Compound & Symmetry & Case & Method & Remark & Result \\
\hline
triclinic AgTeO & #1 & -3% biaxial strain in the (001) plane & DFT-PBEsol & - & longest O bond length in the first coordination shell 1.915 Å; lattice strain Δd/d_0 of the (001) planes 4.278 % \\
Li2O & Pnma & +0.5% uniaxial strain along [010] & DFT-r2SCAN & - & longest O bond length in the first coordination shell 2.077 Å; average strain perpendicular to the loading direction -0.064 % \\
SnSiO4 & Cmmm & +2% uniaxial strain along [001] & DFT-r2SCAN & - & longest O bond length in the first coordination shell 2.279 Å; average strain perpendicular to the loading direction -0.586 % \\
orthorhombic Sr2Ta2O7 & #63 & at 5 GPa & DFT-r2SCAN & - & longest O bond length in the first coordination shell 2.132 Å; dilatation ΔV/V -3.553 % \\
orthorhombic Sr2CuO3 & #71 & - & DFT-r2SCAN & - & longest O bond length in the first coordination shell 1.964 Å \\
monoclinic GeTiO4 & #9 & - & DFT-r2SCAN & - & longest O bond length in the first coordination shell 1.805 Å \\
triclinic LuMoO4Br & #2 & -1.6% uniaxial strain along [001] & DFT-HSE06 & - & longest O bond length in the first coordination shell 1.805 Å; average strain perpendicular to the loading direction 0.371 % \\
monoclinic CaNb2O6 & #12 & -1% biaxial strain in the (001) plane & DFT-r2SCAN & - & longest O bond length in the first coordination shell 2.231 Å; lattice strain Δd/d_0 of the (001) planes 1.015 % \\
monoclinic BiGaO3 & #8 & at 6 GPa & DFT-r2SCAN & - & longest O bond length in the first coordination shell 1.946 Å; dilatation ΔV/V -5.952 % \\
monoclinic Gd2Si2O7 & #12 & at 5 GPa & DFT-PBEsol & - & longest O bond length in the first coordination shell 1.641 Å; dilatation ΔV/V -3.654 % \\
Rh2O3(II)-type In2O3 & - & +1.5% biaxial strain in the (010) plane & DFT-HSE06 & - & longest O bond length in the first coordination shell 2.331 Å; lattice strain Δd/d_0 of the (010) planes -1.274 % \\
orthorhombic CuGeO3 & - & -0.5% uniaxial strain along [010] & r2SCAN+D3(BJ) & not the ground state & longest O bond length in the first coordination shell 1.930 Å; average strain perpendicular to the loading direction 0.174 % \\
monoclinic CdSnO3 & #11 & -2.25% uniaxial strain along [010] & DFT-r2SCAN & - & longest O bond length in the first coordination shell 2.264 Å; average strain perpendicular to the loading direction 0.548 % \\
cristobalite-type PNO & #24 & +2% biaxial strain in the (010) plane & DFT-r2SCAN & - & longest O bond length in the first coordination shell 1.599 Å; lattice strain Δd/d_0 of the (010) planes -0.024 % \\
orthorhombic Ba2WO5 & #62 & +2% uniaxial strain along [001] & DFT-r2SCAN & - & longest O bond length in the first coordination shell 2.080 Å; average strain perpendicular to the loading direction -0.556 % \\
monoclinic Li5CuO4 & #12 & -0.5% biaxial strain in the (100) plane & DFT-HSE06 & - & longest O bond length in the first coordination shell 1.965 Å; lattice strain Δd/d_0 of the (100) planes 0.377 % \\